Crystal  Space group  System  Method  Defect formation enthalpy ΔHf [eV]
NiCo2Si6  I4/mmm  neutral silicon on the cobalt site, 45-atom host supercell, chemical potentials taken from the elemental phases  DFT (r2SCAN)  2.97